Simulation summary

Calculations on ScCo6Ge6 (P6/mmm) with GGA-PBE yield a theoretical band-gap energy of 0.00 eV.
With r²SCAN+rVV10, we obtain for Tl2AgVS4 (Fddd) a mass density of 5.75 g/cm^3, an energy above the lowest-energy combination of other phases of -16 meV atom⁻¹ and a cohesive energy E_c of 3.79 eV atom⁻¹.